Computed values

Within r²SCAN+rVV10, the ThRh3(100)/tetragonal zirconia(001) interface (remark: this method failed a lab check: work of separation) is found to have a work per unit area to separate the interface into two free surfaces of 1.63 J/m².